Computed values

- monoclinic Zn2CdTe3 in Cc, +0.75% biaxial strain in the (001) plane: DFT-LDA elastic strain energy 0.964 meV/atom, mean biaxial stress (tension positive) 0.696 GPa
- tetragonal Ge3Si in P-4m2, +3% uniaxial strain along [001], other dimensions held: Tersoff (force field) elastic strain energy 8.332 meV/atom, σ (uniaxial, tension positive) 3.989 GPa